With PBEsol, we obtain for a (101) film of Sc2O (about 12 Å thick) a mean density of states in a window of roughly ±0.2 eV centred on E_F of 0.965 states/eV per atom. Calculations on the (100) facet of LaCuIn2 in Cmcm (film 9.0 angstroms in thickness) with r2SCAN+SOC yield a mean density of states in a window of roughly ±0.2 eV centred on E_F of 0.530 states/eV per atom. With r2SCAN, we obtain for the (001) facet of MoRu6Al5 in Immm (film 6.3 angstroms in thickness) a mean density of states in a window of roughly ±0.2 eV centred on E_F of 0.678 states/eV per atom. With r2SCAN, we obtain for the (110) surface of MoPd2Ge3 in Pmc21 (10.0 Å film) a mean density of states in a window of roughly ±0.2 eV centred on E_F of 0.444 states/eV per atom. Calculations on the (110) facet of IrCoAl2 in P4/mmm (film 4.1 angstroms in thickness) with r2SCAN yield a mean density of states in a window of roughly ±0.2 eV centred on E_F of 0.565 states/eV per atom, an electron spin polarization in an energy window around E_F of 7.23 % and a maximum atom-resolved spin moment of 1.591 Bohr magnetons. With r2SCAN, we obtain for a (100) thin film of V2Al3 (approximately 9 Å thick, {310} in cubic notation, with gallium replacing the outermost aluminum) a mean density of states in a window of roughly ±0.2 eV centred on E_F of 0.684 states/eV per atom. With r2SCAN, we obtain for a (110) thin film of Zr2NbIn (t ≈ 12 Å, outermost In atoms replaced with Pb) a mean density of states in a window of roughly ±0.2 eV centred on E_F of 1.086 states/eV per atom. With r2SCAN, we obtain for the (100) facet of Ti3Zn2Ga in Cmmm (film 5.9 angstroms in thickness) a mean density of states in a window of roughly ±0.2 eV centred on E_F of 1.167 states/eV per atom. Calculations on SrAuCuSi2 in I-4m2 with r2SCAN yield a mean density of states in a window of roughly ±0.2 eV centred on E_F of 0.297 states/eV per atom. Calculations on the (010) facet of Y6P5As in C2/m (film 11.9 angstroms in thickness) with GAM yield a mean density of states in a window of roughly ±0.2 eV centred on E_F of 0.148 states/eV per atom. With WC, we obtain for CaIrSn in P4/nmm a mean density of states in a window of roughly ±0.2 eV centred on E_F of 0.494 states/eV per atom. Calculations on the (11-20) surface of Ir3Co in P-6m2 (6.7 Å film) with PBEsol yield a mean density of states in a window of roughly ±0.2 eV centred on E_F of 1.601 states/eV per atom, an electron spin polarization in an energy window around E_F of -11.88 % and a maximum atom-resolved spin moment of 1.822 Bohr magnetons. With r2SCAN, we obtain for CaMgIn in P-62m (remark: doubtful) a mean density of states in a window of roughly ±0.2 eV centred on E_F of 0.519 states/eV per atom. Calculations on the (001) facet of Ba2AuSe in Cmcm (film 11.8 angstroms in thickness) with HISS yield a mean density of states in a window of roughly ±0.2 eV centred on E_F of 0.545 states/eV per atom. Calculations on the (11-20) facet of Hf4GaGeC2 in P-6m2 (film 6.5 angstroms in thickness) with r2SCAN yield a mean density of states in a window of roughly ±0.2 eV centred on E_F of 0.564 states/eV per atom. Calculations on Hf3MoRu2 in P4/mmm with PBEsol yield a mean density of states in a window of roughly ±0.2 eV centred on E_F of 0.655 states/eV per atom, a polycrystalline shear modulus in the Voigt-Reuss-Hill approximation of 87.48 GPa, an aggregate Young's modulus Y (VRH) of 228.9 GPa, a c11 of 330.3 GPa, a c12 of 148.3 GPa and a c13 of 123.8 GPa. Calculations on BaGa4 in I4/mmm with MGGAC yield a mean density of states in a window of roughly ±0.2 eV centred on E_F of 0.222 states/eV per atom. With PBEsol, we obtain for Sc3AuAl2 in P4/mmm a mean density of states in a window of roughly ±0.2 eV centred on E_F of 0.745 states/eV per atom, a polycrystalline shear modulus in the Voigt-Reuss-Hill approximation of 41.55 GPa, an aggregate Young's modulus Y (VRH) of 108.2 GPa, a c11 of 116.9 GPa, a c12 of 84.80 GPa and a c13 of 75.42 GPa. Calculations on the (100) facet of LaIr2Ga2 in P4/nmm (film 6.4 angstroms in thickness) with r2SCAN yield a mean density of states in a window of roughly ±0.2 eV centred on E_F of 0.550 states/eV per atom. Calculations on the (101) surface of Ca5Zn4Ga in P4/mmm (3.5 Å film) with PBEsol (remark: doubtful) yield a mean density of states in a window of roughly ±0.2 eV centred on E_F of 1.043 states/eV per atom. With HSE06, we obtain for the (10-10) facet of La3RhAl3Ge2 in P-62m (film 18.7 angstroms in thickness) a mean density of states in a window of roughly ±0.2 eV centred on E_F of 0.353 states/eV per atom. With r2SCAN+rVV10, we obtain for the (100) facet of NiSnSb in Pmn21 (film 10.3 angstroms in thickness) a mean density of states in a window of roughly ±0.2 eV centred on E_F of 0.518 states/eV per atom. With r2SCAN+rVV10, we obtain for the (100) surface of SrRu2GeAs in I4mm (6.3 Å film) a mean density of states in a window of roughly ±0.2 eV centred on E_F of 0.801 states/eV per atom. Calculations on the (110) facet of TaPtCuZn in F-43m (film 17.4 angstroms in thickness) with OFR2 yield a mean density of states in a window of roughly ±0.2 eV centred on E_F of 0.553 states/eV per atom.